Calculated properties

Compound; Case; Method; Remark; Result
Si-I; O_i–N_Si center, charge 0, C1 symmetry, local vibrational mode: the highest of 4, an asymmetric Si-O-Si stretch; RPBE at r2SCAN's lattice; -; harmonic mode frequency ω (64-site supercell, Brillouin zone sampled at one point) 1037 cm⁻¹
Q³ α-cristobalite SiO2(101) surface (4.9 SiOH nm⁻²); loss peak (mostly the O-H stretch of OH bonded to Si) in the infrared difference spectrum (after less before, reacting groups only, field normal to the surface, 20 cm-1 line width) of the step O-H* + Hf(OMe)4 → O-Hf(OMe)3* + MeOH, A_cell = 1.6 nm²; r2SCAN+rVV10; "such values missed their lab check in r2SCAN+rVV10; the product may have lower forms"; harmonic vibrational wavenumber ν̃ 3773 cm⁻¹